DFT results

At the ωB97M-V/C-PCM//B3LYP-D4 level, the aqueous cleavage of the Si-Si bond of SiH(OH)2-SiH3 (a cluster model of silicon) by water (helped by NH3) (3 further explicit waters, etchant at 1 mol/L, associative path) (remark: this method missed its lab check; the change with temperature is unreliable) shows a log10 of the Eyring rate per bond in s⁻¹ (80 °C, 1 mol/L of etchant) of 3.5.

At the PBE0-D3(BJ)/SMD//B3LYP-D4 level, HF-mediated Sn–O bond scission in aqueous Sn(CH<sub>3</sub>)<sub>2</sub>(OH)-OSn(OH)<sub>2</sub>CH<sub>3</sub> (a molecular model of a tin-oxo photoresist) (extra explicit waters: 3, etchant: 1 M, path: new group binds to the metal first) (remark: this method missed its lab check; the change with temperature is unreliable; the metal has fewer neighbors than in many solids, so may react far more easily than its film; the metal may hold too few waters; ωB97M-V's barriers on metals are below measured ones; forms with a further bridge, which can be much lower, were left out) shows a log10 of the Eyring rate per bond in s⁻¹ (80 °C, 1 mol/L of etchant) of 8.6.

According to PBE0-D3(BJ)/SMD//B3LYP-D4, the aqueous cleavage of the Si-N bond of Si(OSiH3)3-NHSiH3 (a cluster model of silicon oxynitride) by HO2⁻ (keeping its O-O bond) (microsolvated by 3 extra waters, 1 mol/L etchant, associative route) (remark: this method missed its lab check; the change with temperature is unreliable; ωB97M-V's Si-N barriers are far below those from measured etch rates) has a log10 of the Eyring rate per bond in s⁻¹ (80 °C, 1 mol/L of etchant) of 5.7.

At the ωB97M-V/C-PCM//B3LYP-D4 level, the oxidation of the Si–Ge bond in SiH(GeH<sub>3</sub>)(OH)-GeH<sub>3</sub> (a cluster model of SiGe) by aqueous H<sub>2</sub>O<sub>2</sub> in the presence of HF (3 additional explicit water molecules, 1 M preassociated etchant, stepwise oxidation) (remark: this method missed its lab check; the change with temperature is unreliable; ωB97M-V's barriers for Ge and SiGe are far above those from measured etch rates) shows a log10 of the Eyring rate per bond in s⁻¹ (80 °C, 1 mol/L of preassociated etchant) of -0.5.